* BeTe [No. 216]: GLLB-SC electron band mass 0.36 m_e